Computed values

Q: What does DFT (r2SCAN) give for Fe2PtNi in R-3m?
A: The density of states within about 0.2 eV of the Fermi energy is 0.889 states/eV per atom, the average Fermi velocity is 3.590 10⁵ m/s, the degree of spin polarisation around E$_F$ is -68.08 % and the maximum local spin moment is 2.995 μB.

Task: estimate the r2SCAN+D3(BJ)-ATM+SOC result for WRh5 in P-62m.
Answer: density of states within about 0.2 eV of the Fermi energy 1.014 states/eV per atom

Task: estimate the DFT-PBEsol result for the (010) surface of Pt5Ni in Cmmm (11.6 Å film).
Answer: density of states within about 0.2 eV of the Fermi energy 1.646 states/eV per atom, degree of spin polarisation around E$_F$ -32.71 % and maximum local spin moment 0.759 μB

Q: What does DFT-PBEsol give for a (110) slab of cubic AlMgNiRu in F$\bar{4}$3m (d$_{slab}$ = 12.6 Å) (remark: doubtful)?
A: The density of states within about 0.2 eV of the Fermi energy is 0.681 states/eV per atom.

Q: What does HSE12s give for a film, in (10$\bar{1}$0) orientation, of GaSc$_3$ (approximately 11 Å thick, with Mg on the outermost Sc sites)?
A: The density of states within about 0.2 eV of the Fermi energy is 0.672 states/eV per atom.

Q: What does WC give for tetragonal AuGaSr$_4$ in P4/mmm?
A: The density of states within about 0.2 eV of the Fermi energy is 0.835 states/eV per atom.

Q: What does hybrid DFT (HSE06) give for the (11-20) surface of Au5In2Sb2 in P-3m1 (4.1 Å film)?
A: The density of states within about 0.2 eV of the Fermi energy is 0.284 states/eV per atom.

Q: What does DFT (r2SCAN) give for a film, in (110) orientation, of AlCo$_2$Ir (approximately 7 Å thick, with Ag on the outermost Al sites)?
A: The density of states within about 0.2 eV of the Fermi energy is 0.659 states/eV per atom, the degree of spin polarisation around E$_F$ is -37.31 % and the maximum local spin moment is 2.048 μB.

Task: estimate the TM result for tetragonal IrN$_2$Sr$_2$ in I4/mmm.
Answer: density of states within about 0.2 eV of the Fermi energy 0.656 states/eV per atom

Task: estimate the DFT (r2SCAN) result for a (110) slab of cubic AlIrMn$_2$ in F$\bar{4}$3m (d$_{slab}$ = 6.2 Å).
Answer: density of states within about 0.2 eV of the Fermi energy 0.407 states/eV per atom, degree of spin polarisation around E$_F$ -10.35 % and maximum local spin moment 4.148 μB

Q: What does DFT (r2SCAN) give for the (001) surface of TaPt in Pmma (5.0 Å film)?
A: The density of states within about 0.2 eV of the Fermi energy is 0.912 states/eV per atom.

Task: estimate the DFT (LDA) result for a (11$\bar{2}$0) slab of rhombohedral Al$_4$Cu$_3$ in R3m (d$_{slab}$ = 4.1 Å) (remark: doubtful: the cells may differ in a second way, such as a distortion that only some of them made, so their differences needn't come from the stated change).
Answer: density of states within about 0.2 eV of the Fermi energy 0.389 states/eV per atom